{"compound": "Si3N4(0001) (β phase, NH2: 6.0 nm⁻², NH: 6.0 nm⁻²)", "system": "N atom (in F5H5HfN3W; bonded to W and Hf; accepting an H bond from N) of the adsorbed product of the step Hf-N-H* + WF6 → Hf-N-WF5* + HF (earlier: HfCl4 binds at N-H and loses Cl as HCl, then NH3 replaces the grafted group's Cl with NH2, releasing HCl (three times)), surface concentration Γ = 0.67 nm⁻²", "method": "r2SCAN ΔSCF on r2SCAN+rVV10 geometries", "remark": "not checked against measurements; the product may have lower forms", "nitrogen 1s core-electron binding energy shift (ΔCEBE) from N bonded to 3 H in gaseous NH3 [eV]": -5.06, "initial-state N 1s chemical shift referenced to N bonded to 3 H atoms in the free NH3 molecule [eV]": -1.50, "final-state relaxation contribution to the N 1s chemical shift from nitrogen bonded to 3 hydrogen atoms in the free NH3 molecule [eV]": -3.56}
{"compound": "(101) face of alpha-cristobalite SiO2 carrying 4.9 hydroxyls per square nanometre as single silanols", "system": "N atom (in C6H17HfN2Se; bonded to 2 C and Hf; one of 2 alike) of the adsorbed product of the step O-Hf(NEtMe)3* + H2Se → O-Hf(NEtMe)2(SeH)* + HNEtMe (earlier: Hf(NEtMe)4 binds at O-H and loses NEtMe as HNEtMe), surface concentration Γ = 0.61 nm⁻²", "method": "r2SCAN ΔSCF on r2SCAN+rVV10 geometries", "remark": "not checked against measurements; the product may have lower forms", "N 1s CLS (reference: N bound to 2 C and 1 Hf in gas-phase TEMAHf) [eV]": 0.00, "initial-state N 1s binding energy shift with respect to N bound to 2 C and Hf in gaseous TEMAH [eV]": 0.58, "final-state contribution to the N 1s core-level shift relative to N bonded to 2 C and Hf in gas-phase Hf(NEtMe)4 [eV]": -0.58}
{"compound": "Ir(111), with a quarter layer of O in fcc hollows (2×2)", "system": "N atom (bonded to N, and to Ir of the surface) of intact adsorbed N2, coverage 0.98 per nm²", "method": "PBEsol ΔSCF on r2SCAN+rVV10 geometries", "remark": "not checked against measurements", "N 1s BE shift vs. N bound to N in N2(g), with the adsorbate-free surface's work function added [eV]": -3.58}
{"compound": "w-AlN", "system": "Ge-on-Al substitution, charge -1, atom: N with 3 Al at 1.86 to 1.88 Å and 1 Ge at 2.02 Å, 2.0 Å from the defect", "method": "HSE06 ΔSCF on r2SCAN geometries", "remark": "such values missed their lab check", "N 1s BE shift vs. pristine crystal [eV]": -0.72}
{"compound": "a-HfO2 functionalized with OH at 6.7 groups/nm²", "system": "N atom (bonded to N and O) of intact adsorbed N2O, surface concentration Γ = 0.84 nm⁻²", "method": "r2SCAN ΔSCF on r2SCAN+rVV10 geometries", "remark": "not checked against measurements; one small patch, and a learned potential made the glass; less sure, as electrons probably drifted into a level that the hole pulls down; functionals disagree widely", "core-level N 1s binding-energy shift (relative to N bonded to N and O in gaseous N2O) [eV]": -2.11, "final-state (screening) part of the N 1s shift (relative to N bonded to N and O in gaseous N2O) [eV]": -2.40}
{"compound": "H/Ru(0001) (1 ML, fcc hollow)", "system": "N atom (bonded to 2 C) of intact adsorbed 1,2,4-triazole, surface concentration Γ = 0.99 nm⁻²", "method": "r2SCAN ΔSCF on r2SCAN+rVV10 geometries", "remark": "not checked against measurements; a charge-transfer final state, so the main line may lie higher", "core-level N 1s binding-energy shift (relative to N bonded to 2 C in gaseous triazole, after adding the adsorbate-free surface's work function) [eV]": -0.92, "final-state (screening) part of the N 1s shift (relative to N bonded to 2 C in gaseous triazole, after adding the adsorbate-free surface's work function) [eV]": -2.04}